Calculated properties

HSE06 (partly with r2SCAN force constants) + T-matrix and Boltzmann transport predicts that the point defect P_i in wurtzite AlN (N_defect = 1e20 cm^-3, charge state -1, free-carrier scattering omitted) (remark: the same calculation in r2SCAN missed its lab check on dopants that give free carriers; the defect's scattering is probably a little low) has an average inverse phonon lifetime due to defects at 2 THz of 10 ns⁻¹, an average inverse phonon lifetime due to defects at 3 THz of 330 ns⁻¹, an average inverse phonon lifetime due to defects at 4 THz of 200 ns⁻¹, an average inverse phonon lifetime due to defects at 6 THz of 180 ns⁻¹, an average inverse phonon lifetime due to defects at 8 THz of 170 ns⁻¹ and an average inverse phonon lifetime due to defects at 12 THz of 170 ns⁻¹.
PBE0-D3(BJ)//ωB97X-D3(BJ) gives the gas-phase dissociative electron attachment e⁻ + SbHMe2 → SbHMe⁻ + CH3 (remark: not checked against measurements) a reaction threshold energy from thermochemistry at 0 K of 1.39 eV.
harmonic transition-state theory on optB88-vdW//rev-vdW-DF2 gives the elementary step Ti(CH3)* → Ti(CH2)* + H* on the Al-terminated (110) surface of γ-TiAl (remark: the same calculation in rev-vdW-DF2 missed its lab check on barriers; the barrier may be too low, as DFT didn't follow the whole path) a log10(k1/s⁻¹), forward step, T = 200 °C of 5.2, a log10(k1/s⁻¹), forward step, T = 300 °C of 6.5, a log10(k1/s⁻¹), forward step, T = 400 °C of 7.5 and a log10 of the site-normalized backward rate constant in s⁻¹ at unit coverages, 300 °C of 4.1.
optB88-vdW//r2SCAN+rVV10 gives HfI4 adsorbed on a full inhibitor layer of (dimethylamino)trimethylsilane (bound by SiMe3(NMe2) → SiC5H14N* + ½ H2; 1.9 per nm²) on bare Ru(0001) surface (1.57 nm² of surface per supercell) (remark: not checked against measurements) an adsorption energy for molecular (undissociated) adsorption, negative if favourable of -0.54 eV.
hybrid DFT (HSE06) gives wurtzite ZnO co-doped with Li (16.7% of cation sites) and Sc (16.7% of cation sites) (zero external stress, random alloy modelled by one Zn32Li8Sc8O48 SQS) (remark: not checked against measurements) an electromechanical coupling coefficient k_t² of 28.7 %.
rev-vdW-DF2 gives H in place of one Ni atom 2.1 Å below the Al/Ni-terminated NiAl(110) surface (H sits at the side of the vacancy, whose formation is included) (remark: this method missed its lab check on pure metals) a substitution energy (H taken from gaseous ½ H2, Ni returned to ferromagnetic solid Ni) of 1.36 eV and an energy of segregation from the corresponding site 4.2 Å deep to this site (negative if favorable) of -0.05 eV.
hybrid DFT (HSE06) predicts that ZrO2:(La,Mo) in the polar Pca2₁ phase, on 6.25% and 3.12% of cation sites respectively (stress-free, one Zr29La2MoO64 SQS, monodomain, 1 = long axis, 3 = polarization direction with fluorite as the nonpolar reference) (remark: not checked against measurements) has an elastic tensor component C44 of 78 GPa, an elastic tensor component C55 of 61 GPa and an elastic tensor component C66 of 94 GPa.
r2SCAN+rVV10 predicts that the band of the symmetric N-H stretch of NH2 bonded to Si (2 modes per cell) on amorphous Si2N2O slab bearing 1.7 NH2, 3.4 OH and 3.4 NH per square nanometer of surface (computational cell 1.2 nm² in area) (remark: not checked against measurements; one small patch, and a learned potential made the glass) has an IR intensity per cell with the field normal to the surface of 16 km/mol.
ωB97M-V//ωB97X-D3(BJ) gives the gas-phase dissociation MoEtCl3⁺ (rearranged) → MoCl3 + C2H5⁺ (remark: not checked against measurements) an energy of dissociation at 0 K of 1.89 eV.
r2SCAN+rVV10 predicts that wurtzite AlN co-doped with Ca (16.7% of cation sites) and Ti (16.7% of cation sites) ((0001) epitaxial film, -1% biaxial strain, alloy modeled by one Al32Ca8Ti8N48 SQS) has an average Born dynamical charge of N transverse to the c axis of -2.71 e and a mean Z*zz of N (z ∥ c) of -2.82 e.
scalar-relativistic r2SCAN predicts that a two-atom system of uncharged Li and Al in free space (unrestricted formalism, lowest electronic state obtained) has a number of excess majority-spin electrons at a distance of 0.05 Å of 2, a number of excess majority-spin electrons at a distance of 0.07 Å of 2, a number of excess majority-spin electrons at a distance of 0.1 Å of 2, a number of excess majority-spin electrons at a distance of 0.125 Å of 2, a number of excess majority-spin electrons at a distance of 0.15 Å of 2 and a number of excess majority-spin electrons at a distance of 0.2 Å of 2.
DFT (r2SCAN) gives wurtzite AlN with Er on 33.3% of the cation sites (stress-free, one quasi-random Al32Er16N48 cell, uniform polarization reversal through the layered hexagonal structure) (remark: not checked against measurements) a polarisation switching barrier of 209.9 meV per formula unit, an energy of the switched state referenced to the as-built state, dopants staying on the same sites of 2.0 meV per formula unit and a half the switched polarization along c of 107.7 μC/cm2.
LAK predicts that tetragonal YNi4As2 in P42/mnm, no. 136 (cell and coordinates from the r²SCAN meta-GGA) has an average carrier speed at the Fermi level of 2.76 ×10⁵ m/s.
r2SCAN with semicore states gives an In atom (bonded to 6 O at 2.13 to 2.28 Å) in amorphous oxide with a metal composition of In:Ga:Zn = 3:1:2 (quenched structure 1, no defects) (remark: such values missed their lab check, which had only other elements; a learned potential made the glass) a ¹¹⁵In nuclear quadrupole coupling constant (C_Q) of 163 MHz.
hybrid DFT (HSE06) predicts that the point defect Mg_In in zinc-blende InP in F-43m, no. 216 (charge state -1) has a separation between the magnesium atom and each of its 4 nearest phosphorus atoms of 2.53 Å and a Mg–P stretching force constant for the 4 nearest P neighbors of 4.2 eV/Å².
HSE06 ΔSCF gives a Si atom (bonded to 4 O at 1.62 to 1.64 Å; 1.8 Å into the amorphous SiO2 from the Si/SiO2 interface at the channel's upper face) in a stack of HfO2/SiO2 on Si(001) (remark: atoms' shifts narrowly missed their lab check; one small model of the interface; the frozen core made Si's shifts 12% too large in test molecules; includes this model's interface dipole) a silicon 2p binding energy minus its average over the interior of the Si layer of 3.71 eV.